DFT results

crystal; symmetry; case; theory; remark; result
Sr2CdO3; #44; (001)-plane biaxial strain: +2.4%; SevenNet-l3i5 (machine-learned potential); without LO-TO splitting; top zone-centre optical mode 405 1/cm
BaAg2As4; #70; -; r²SCAN; -; cell volume per atom 25 Å³/atom
SrCaPt3Zn; #160; -1.5% [1-100] uniaxial strain; MACE-MPA-0 (machine-learned potential); -; frequency of the lowest Γ-point optical mode (negative values denote imaginary frequencies) 72.94 1/cm
PbSi3Ge4; #160; -; MVS; -; electronic DOS in a window of about ±0.2 eV centered on the Fermi energy 0.075 states/eV per atom
SrLaAu2P2; #164; -3.6% strain along [11-20], no Poisson relaxation; r²SCAN; -; "electronic DOS in a window of about ±0.2 eV centered on the Fermi energy 0.333 states/eV per atom; elastic strain energy 16.79 meV per atom; uniaxial stress (+ tensile, − compressive) -6.768 GPa"
CsRbCaCl4; #107; -; PET-OMat-S (machine-learned potential); -; cell volume per atom 36 Å³/atom
Ba2MgF6; #139; (001)-plane biaxial strain: +0.75%; GGA-PBEsol; -; cell volume per atom 15 Å³/atom
Tl3BO3; #176; -; DFT-LDA; -; computed minimum direct band gap 1.429 eV